DLPNO-CCSD(T)/CBS//B3LYP-D4 plus ωB97M-V/SMD solvation with no outer waters gives the aqueous complexation of [Zr(C2H3O2)(OH)(H2O)5]²⁺ by C2H4O2 yielding [Zr(C2H3O2)2(H2O)4]²⁺ + 2 H2O (ligand, in any protonation state: acetate) (remark: not checked against measurements, and ωB97M-V/SMD's mean absolute error on binding constants is 9.3 log units) a log10 of the equilibrium constant at 25 °C of 2.8. HSE06 predicts that a substitutional Os impurity at the Zr site (Os_Zr) in baddeleyite (ZrO2) (charge +2, spin 1, about C1 symmetry, nucleus: O with 1 Os at 1.88 Å and 2 Zr at 2.24 to 2.29 Å, 1.88 Å from the atom with the most spin) has an isotropic ¹⁷O hyperfine coupling a of -8.17 MHz, an axial ¹⁷O hyperfine coupling b (A∥ = a + 2b) of -8.76 MHz, a quadrupole coupling eQVzz/h of ¹⁷O of -5.37 MHz, a field-gradient asymmetry η of 0.36, a net spin on the atom (in its Voronoi cell) of 0.146 electrons and a net s spin on the atom (in its PAW sphere) of 0.003 electrons. r²SCAN gives an O atom (bonded to 2 Ga and 1 Zn; 1.97 Å from the defect) at interstitial H (charge +1; as a hydroxyl; nearest metals Ga at 2.4 Å, Zn at 2.4 Å, Ga at 2.6 Å, Ga at 3.1 Å and Ga at 3.3 Å) in gallium zinc oxide (amorphous, 2 Ga per 1 Zn) (remark: such values missed their lab check; a learned potential made the glass) a quadrupole coupling C_Q of ¹⁷O of -4.71 MHz and a field-gradient asymmetry η of 0.72. r2SCAN+rVV10 gives antipolar orthorhombic (Pbca) Hf0.25Zr0.75O2 with Al on 6.25% of the cation sites and compensating vacancies on 1.56% of the O sites (stress-free, one quasi-random Zr23Hf7Al2O63 cell) a mean Bader charge of Al of 2.59 e, a mean Bader charge of Zr of 2.69 e, a mean Bader charge of Hf of 2.73 e and a mean Bader charge of O of -1.37 e. r2SCAN on HSE06 geometries predicts that a defect pair of a substitutional La impurity at the Zr site and a substitutional Si impurity at the Hf site (La_Zr–Si_Hf) in HfZrO4 (space group #7) (polar o-phase, (001) planes stacked Hf/Zr/Hf/Zr, q = 0, spin state S = 1/2, local symmetry ~C1) (remark: a lower, rearranged state exists) has a net spin on all the Hf atoms of -0.02 electrons, a net spin on all the La atoms of 0.00 electrons, a net spin on all the O atoms of 1.03 electrons, a net spin on all the Si atoms of 0.00 electrons and a net spin on all the Zr atoms of -0.01 electrons. RPBE on r2SCAN geometries predicts that Fe migration by the vacancy mechanism in Ta2C (space group P-3m1) (on Ta's site, paired with a vacancy of Ta) (remark: not checked against measurements) has a solute-vacancy binding energy (positive if they attract) of 0.57 eV. rev-vdW-DF2 predicts that the reaction Al(N(CH3)2)(Cp)* → Al(N(CH3)2)* + (Cp)* on Al-terminated Ni2Al3(10-11) (remark: this method puts whole depositions too far uphill) has a reaction energy (each species adsorbed separately) of -0.28 eV. HSE06-D3(BJ)//r2SCAN+rVV10 gives the etch step (*N)SiF3 + HF(g) + H2O(g) → *NH + H2O(g) + SiF4(g) (HF breaking the last Si-N back bond, with H2O as the proton's relay; once the site has reacted with 2 HF) on amorphous Si3N4 surface with 4.3 F/nm² and 4.3 NH/nm² (scission of the 1.68 Å bond at the Si with starting bonds Si-F 1.57, 1.57, 1.58 Å and Si-N 1.68 Å, in-plane cell area 1.16 nm²) (remark: not checked against measurements; its edge-sharing tetrahedra may be unusually reactive; one patch of a glass that a learned potential made; one site of one small amorphous model; the reference surface relaxed to a lower form; the surface is metastable, as it has a lower form) a reaction energy (from the separated reactants to the separated products) of -0.26 eV, a reaction energy (from the separated reactants to the adsorbed products, before desorption) of -1.50 eV and a desorption energy of both gaseous products of 1.24 eV. PBEsol at r2SCAN's lattice gives Y on Ca's site next to interstitial H in CaF2 (space group Fm-3m) (charge 0, C4v symmetry) a bond length H-Y (at the defect) of 2.229 Å. r2SCAN on r2SCAN+rVV10 geometries gives an unsupported (-111) nanosheet comprising 6 cationic layers of m-ZrO2 (P21/c) (with 2 H2O taken up on each face, doped with 1 Ge for Zr per 44 Å² cell, dopants in the outermost cation layer) (remark: not checked against measurements) a solution energy (taking up rutile GeO2 and giving off monoclinic ZrO2) of 0.451 eV per Ge. rev-vdW-DF2 with HSE06 band edges predicts that a substitutional H impurity at the As site (H_As) in cubic InAl3As4 (space group #215) (ordered alloy, chemical potentials referenced to the elemental phases) (remark: not checked against measurements) has a formation energy with Fermi level in mid gap of 2.68 eV and a most stable charge with Fermi level in mid gap of 0.00 e. PBEsol predicts that the band of the rock of CH3 bonded to Si (mixed with the antisymmetric Si-C stretch of CH3 bonded to Si; the 3rd highest in wavenumber of 3 such; 3 modes per cell) at the reacting site after the step SiMe3(NMe2) → SiMe3* + NMe2* on W(110), with half a layer of O in threefold hollows (2×1) (1.1 nm² cell) (remark: such values missed their lab check in r2SCAN+rVV10; the product may have lower forms) has a harmonic wavenumber (intensity-weighted mean) of 653 cm-1. r²SCAN gives OSi2≡Si• centre near the SiO2 interface on Si(001) (model 3) (0.7 Å into the Si from interface 2, total charge 0, reaction: Si-H + H′2 → Si-H′ + HH′) (remark: one path at one site in one model; the same calculation in HSE06 missed its lab check) a forward barrier of 1.46 eV. RPBE gives a defect pair of a N interstitial and a missing Si atom (N_i–V_Si) in orthorhombic TiSi2 (space group #63) (Si vacancy (4c, nearest neighbour Si at 2.38 Å)) (remark: not checked against measurements) a formation energy relative to that of N's most stable site (extreme Ti-rich limit, where a native defect costs no energy) of 0.00 eV, a formation energy relative to that of N's most stable site (extreme Si-rich limit, where a native defect costs no energy) of 1.34 eV and a formation energy relative to that of N's most stable site (chemical potentials midway between their two extremes) of 0.00 eV. HSE06 predicts that oxygen vacancy near the HfO2/GaN(0001) interface (a-HfO2/GaN(000-1) N-face, interface 2, 3.5 Å into the a-HfO2, site bonded to 4 Hf, EF = E_VBM(GaN), O2 molecule reference) (remark: one site in one model; includes a wider rearrangement of the stack; a nearby site is lower; a lower state of another sort isn't counted; not converged with the cell's size; a lower structure may be missing; not checked against measurements) has a formation energy (charge +2) of -1.80 eV. PBEsol gives the band of the O-H stretch of hydrogen-bonded OH bonded to Si (2 modes per cell) at the reacting site after the step O-MoCl4* + N2H4 → O-MoCl3(NHNH2)* + HCl (earlier: MoCl5 binds at O-H and loses Cl as HCl) on SiO2(101) (α-cristobalite, 4.9 single silanols/nm²) (computational cell 1.6 nm² in area) (remark: the product may have lower forms) a mean length of the stretching bonds of 0.990 Å.